Computed values

Hf₂ZrS₆ (space group No. 8), +2% [100] uniaxial strain | DFT (r2SCAN) | static relative permittivity 33
Al6P2AsSb3 (space group P3m1) | r²SCAN+D3(BJ) (remark: without LO-TO splitting) | highest-frequency Γ mode without LO–TO splitting 445 cm⁻¹
SnGeSTe (space group Cm) | PET-MAD-S 1.6 (machine-learned potential) | average volume per atom 27 Å3/atom
ordered Hf₀.₂₅Zr₀.₇₅Ag₂ (space group No. 71) | PET-OMAD-S (machine-learned potential) (remark: without LO-TO splitting) | highest-frequency Γ mode without LO–TO splitting 194 cm⁻¹